{"compound": "cubic Na2S", "method": "PBE", "lowest optical phonon at the zone centre (negative if imaginary) [cm⁻¹]": 181.1, "mean electronic relative permittivity": 3.485, "long-wavelength refractive index (mean over directions)": 1.867, "birefringence (extraordinary less ordinary index)": 0.000}
{"compound": "Pd3CoB4", "space_group": "No. 6", "method": "WC", "density of states within about 0.2 eV of the Fermi level [states/eV per atom]": 0.434}
{"compound": "Ti2N2O", "space_group": "No. 36", "system": "biaxial ε_∥ = -1%, (100) plane", "method": "rSCAN", "remark": "doubtful", "hole mass (harmonic mean over directions) [m_e]": 2.075}
{"compound": "Co3ZnF8", "space_group": "P2/m", "method": "PBEsol", "net magnetic moment [μB per atom]": 0.75}
{"compound": "ZrTeO4", "space_group": "Cmmm", "method": "PBE", "remark": "without LO-TO splitting", "highest zone-center phonon frequency [cm⁻¹]": 659}
{"compound": "ordered In0.75Ga0.25S", "space_group": "No. 121", "method": "PET-MAD-S 1.6 (machine-learned potential)", "volume [Å³ per atom]": 24.6}
{"compound": "GeSiO4", "space_group": "Cmmm", "system": "at 6 GPa", "method": "PBEsol", "volume [Å³ per atom]": 8.4}
{"compound": "CoSe", "space_group": "No. 194", "system": "P = 1.5 GPa", "method": "rSCAN", "theoretical band gap [eV]": 0.00}